Calculations on the Te–Ga complex in the 1.9 µm Si layer doped at 2×10¹⁴ cm⁻³ with drift-diffusion with capture rates from HSE06-corrected PBE levels and PBE couplings yield a common logarithm of the dark current of -22.2 A/cm².

With r2SCAN, we obtain for PaSiSe (P4/nmm, no. 129) a heat of formation of -1.05 eV per atom.

Calculations on the (001) surface plane of Ba3Ca2LaSi3 (Pmmn, no. 59) with PBE yield a workfunction of 1.87 eV.

Calculations on Sr2PdAu (Fm-3m, no. 225) with r2SCAN yield a volume of 26.6 A^3/atom.

Calculations on CdTe grown at 600 °C with anion share 0.1, incorporating 20% CdSe and 10^17.3 phosphorus atoms per cm³ with VASP (PBEsol with hybrid band edges) yield a log10 of the free hole concentration p in cm⁻³ of 16.09, an E_A − E_V of 0.0981 eV, a log10(compensating charge concentration [cm^-3]) of 17.24 and a supersaturation Δμ of -0.116 eV.

With r2SCAN, we obtain for GdNbB4 (P6/mmm) a heat of formation of -0.75 eV per atom.

With r2SCAN, we obtain for W2MoReC4 (P3m1, no. 156) a magnetization M of 0.00 Bohr magnetons per atom.

Calculations on LaPdAs (P6_3/mmc, no. 194) with PBEsol yield a magnetization M of 0.00 Bohr magnetons per atom.

With r²SCAN hyperfine tensors in a cluster-correlation expansion (single nuclei), we obtain for NV⁻ in strained 3C-SiC (3 back-site Sn atoms, ε = (−2, −2, −2)%, [¹³C] = 3.9%, [²⁹Si] = 0.5%) a T_2* of 0.794 µs.

With r²SCAN+rVV10, against HSE06's band edges, we obtain for a thallium substitutional on lead in PbThI6 (P-31c, no. 163) an acceptor level above the VBM of 1.25 eV and a min(E_T − E_V, E_C − E_T) for the deepest defect level of 1.25 eV.

Calculations on HfO2: polar orthorhombic HfO2 with 1 N added and 3 O removed, in charge state −1, structure eed1de with our DFT code (PBEsol) yield a ΔE vs. initial structure of -0.56 eV.

Calculations on orthorhombic silver indium disulfide with r²SCAN+rVV10 yield a magnetization M of 0.00 Bohr magnetons per atom.